Nb$_{2}$B$_{2}$As (Pmmn, orthorhombic)
functional: r²SCAN
D$_{calc}$: 6.97 g cm⁻³
crystal binding energy relative to isolated atoms: 6.26 eV atom⁻¹
DOS(E$_{F}$): 0.423 per eV per atom

SnGe$_{4}$(231) surface (I4$_{1}$/a, tetragonal)
functional: r2SCAN+rVV10
E$_{vac}$ − E$_{F}$: 4.9 eV

normal spinel magnesium orthostannate
functional: G0W0 with spin-orbit coupling
calculated band-gap energy: 4.8 eV

MoY$_{2}$N$_{4}$ (Pnma, orthorhombic)
functional: HSE
calculated band-gap energy: 3.1 eV

Ga$_{2}$ZnMo (I4/mmm, tetragonal)
functional: r²SCAN
average volume per atom: 15 A^3/atom

Mo$_{5}$W$_{4}$Se$_{20}$S$_{10}$ (C2, monoclinic)
functional: HSE06+D3
calculated band-gap energy: 1.9 eV

Al$_{2}$GeS$_{2}$ (P$\bar{3}$m1, trigonal)
functional: r2SCAN+D4
formation enthalpy: -0.8 eV atom⁻¹

MnK$_{2}$As$_{2}$O$_{7}$ (P$\bar{4}$2$_{1}$m, tetragonal)
functional: r2SCAN+U
incompressibility: 43 GPa

Ta2VIr2PtAl2Sb (I-4m2)
functional: r²SCAN
magnetic moment: 0.0 μB per atom

Cr$_{2}$Li$_{4}$Si$_{3}$O$_{10}$ (C2/c, monoclinic)
functional: r2SCAN+U
magnetic moment: 0.0 μB per atom

Au$_{3}$BaCs (Cmcm, orthorhombic)
functional: r²SCAN
magnetic moment: 0.0 μB per atom

MgCuTe$_{2}$Se$_{2}$O$_{10}$ (P$\bar{1}$, triclinic)
functional: r2SCAN+U+rVV10
magnetic moment: 0.0 μB per atom

Mn$_{5}$Y$_{6}$CaO$_{18}$ (P2$_{1}$, monoclinic)
functional: r2SCAN+U
site magnetic moment (max.): 3.34 Bohr magnetons
μ$_{0M}$: 0.64 T
energy change from FM to the most stable non-FM ordering: 4 meV per magnetic atom

SnAlAgS$_{4}$(100) surface (I$\bar{4}$, tetragonal)
functional: r²SCAN
IP: 6.4 eV

tungsten disulfide (WS$_{2}$) (P$\bar{6}$2c, hexagonal)
functional: HSE
calculated band-gap energy: 1.8 eV
expt.: WS2 (phase not stated): band gap = 1.4 eV (indirect, multilayer)

Fe$_{2}$Ni$_{13}$O$_{16}$(20$\bar{1}$) surface (C2/m, monoclinic)
functional: r²SCAN
remark: may be polar
E$_{surf}$: 1.1 J/m²

rocksalt scandium phosphide(100) surface (Fm$\bar{3}$m, cubic), slab: large
functional: the study of adsorption in HSE06 (starting from r2SCAN's structures)
E$_{ads}$(H) from HSE06: 0.37 eV
ΔE$_{ads}$(CO) at the HSE06 level: -0.50 eV
atomic hydrogen adsorption energy minus CO adsorption energy with the HSE06 hybrid functional: 0.88 eV

Sr2Si5N8 (Pnma)
functional: r2SCAN+U, at the ground state's structure
Ce(III) 5d level depth below E$_{C}$ (est.): 1.25 eV

Ga$_{2}$Rh$_{4}$CsGe$_{2}$ (I4/mmm, tetragonal)
functional: r2SCAN+rVV10
magnetic moment: 0.0 μB per atom

TaZrGaO$_{6}$ (P321, trigonal)
functional: r²SCAN
average volume per atom: 11 A^3/atom

KS$_{4}$ (C2, monoclinic)
functional: HSE
calculated band-gap energy: 2.4 eV

Ni$_{7}$CoSi$_{8}$ (P$\bar{1}$, triclinic)
functional: r²SCAN
average volume per atom: 12 A^3/atom

high-pressure clinoenstatite (MgSiO3) (C2/c)
functional: NEVPT2
Ni²⁺ ³T_2 absorption band energy: 1.07 eV
d–d excitation energy to the ³T_1(F) state of nickel(II): 1.82 eV
Ni²⁺ ³A_2 → ³T_1(P) transition energy: 3.41 eV

AlIr$_{3}$FeLi (P$\bar{6}$, hexagonal)
functional: r²SCAN
site magnetic moment (max.): 3.24 Bohr magnetons
μ$_{0M}$: 0.57 T
absolute value of the spin polarization at E$_{F}$: 32 %
energy change from FM to the most stable non-FM ordering: 24 meV per magnetic atom